- monoclinic Sn<sub>2</sub>Si<sub>4</sub>GeC (Pm): HSE N(E) within ~0.2 eV of E<sub>F</sub> 0.035 states/eV per atom